Simulation summary

According to r²SCAN, Pb5Po3Se2 in R-3m has a high-frequency relative permittivity of 26.48.

According to anisotropic Eliashberg theory in PBEsol, Nb2Cd in Fmmm has a superconducting transition temperature from anisotropic Eliashberg theory of 4.5 K.

According to r²SCAN, TlInBi in P63/mmc has a ΔHf of -0.03 eV per atom.

At the r²SCAN level, antiperovskite Fe3SnN shows an atomic volume of 12.0 Å3/atom.

At the r2SCAN, from the Fermi surface level, LaMgNiAgIn2 in Cmcm shows a mean plasma frequency of 3.52 eV.

According to PBE, costibite (CoSbS) has a ΔHf of -0.35 eV per atom.

At the r²SCAN level, Mg2Pd5ZnB2 in P4/mbm shows a magnetization M of 0.00 μB per atom.

According to r²SCAN, Hf2WB2 in P4/mbm has a magnetization M of 0.00 μB per atom.

At the r2SCAN+rVV10 level, KBS2 in R-3c shows a magnetization M of 0.00 μB per atom.

At the r2SCAN+rVV10 level, NaScO2 in Cmme shows a magnetization M of 0.00 μB per atom.

According to r2SCAN+rVV10, Y2Se3 in Pnma has an atomic volume of 24.3 Å3/atom.

According to r2SCAN+rVV10, NaBP2O7 in Pcca has a ΔHf of -2.43 eV per atom.

At the r²SCAN level, HgCd2Br6 in P-31m shows an ε_elec from r2SCAN of 4.19.

According to r²SCAN, WMoSe4 in P-6m2 has a splitting between the top two valence bands at the VBM of 0.23 eV, a minimum CB to CB+1 separation ΔE_min around the CBM of 0.33 eV, a smallest energy separation to the next band among states near the valence band maximum of 0.19 eV and a heavier-carrier mean m* of 0.83 m0.

According to r²SCAN, Cs2NaLuF6 in Fm-3m has a ΔHf of -3.59 eV per atom.

At the PBE level, ScTiRe2 in Fm-3m shows an atomic volume of 16.1 Å3/atom.